Calculations on the (001) surface of RbLiF2 in C2/c (3.9 Å film) with GGA-PBEsol yield a mean distance to the nearest neighbour of 1.994 Å, a distance between the film's outermost nuclei of 2.641 Å and a shortest distance between two atoms of 1.760 Å.
With GGA-PBEsol, we obtain for the (010) surface plane of Ge3SSeTe in Cm (slab thickness = 4.0 Å) a mean distance to the nearest neighbour of 2.531 Å, a distance between the film's outermost nuclei of 2.304 Å and a shortest distance between two atoms of 2.425 Å.
Calculations on the (110) surface plane of TiCrN2 in P4/mmm (slab thickness = 4.2 Å) with GGA-PBEsol yield a mean distance to the nearest neighbour of 1.972 Å, a distance between the film's outermost nuclei of 2.286 Å and a shortest distance between two atoms of 1.954 Å.
With GGA-PBEsol, we obtain for the (110) surface plane of ordered Si1.5Ge0.5C in C222_1 (slab thickness = 9.1 Å) a mean distance to the nearest neighbour of 2.006 Å, a distance between the film's outermost nuclei of 8.770 Å and a shortest distance between two atoms of 1.886 Å.
Calculations on the (100) surface plane of Ga2AlP3 in I-4m2 (slab thickness = 5.8 Å) with GGA-PBEsol yield a mean distance to the nearest neighbour of 2.338 Å, a distance between the film's outermost nuclei of 4.282 Å and a shortest distance between two atoms of 2.320 Å.
With GGA-PBE, we obtain for the (0001) surface of Nb3Te4 in P63/m (3.6 Å film) a mean distance to the nearest neighbour of 2.752 Å, a distance between the film's outermost nuclei of 5.129 Å and a shortest distance between two atoms of 2.748 Å.
Calculations on a sheet of Ta2MoReS8 in Cm (1 layer) with PBE+D3(BJ) yield a mean distance to the nearest neighbour of 2.416 Å, a height between the outermost atoms of 3.168 Å, a lattice constant a of 3.228 Å and a lattice constant b of 11.13 Å.
Calculations on a (0001) film of Si3N4 (about 7 Å thick, with P for the outermost N) with GGA-PBE yield a mean distance to the nearest neighbour of 1.719 Å, a height between the outermost atoms of 8.132 Å and a distance from a replaced site to the nearest atom of the rest of the film of 2.265 Å.
Calculations on the (311) surface plane of face-centered cubic Ni (slab thickness = 5.2 Å) with DFT-LDA yield a mean distance to the nearest neighbour of 2.348 Å, a distance between the film's outermost nuclei of 3.919 Å and a shortest distance between two atoms of 2.336 Å.
With GGA-PBE, we obtain for the (010) surface plane of Pb2SnS3 in P2_1/m (slab thickness = 4.2 Å) a mean distance to the nearest neighbour of 2.680 Å, a distance between the film's outermost nuclei of 2.085 Å and a shortest distance between two atoms of 2.623 Å.
Calculations on the (001) surface plane of scheelite SrWO4 in I4_1/a (slab thickness = 5.9 Å) with GGA-PBEsol yield a mean distance to the nearest neighbour of 1.898 Å, a distance between the film's outermost nuclei of 4.698 Å and a shortest distance between two atoms of 1.759 Å.
Calculations on the (11-20) surface plane of ordered Mg0.25Cd0.75Te in R3m (slab thickness = 11.5 Å) with GGA-PBEsol yield a mean distance to the nearest neighbour of 2.766 Å, a distance between the film's outermost nuclei of 9.607 Å and a shortest distance between two atoms of 2.731 Å.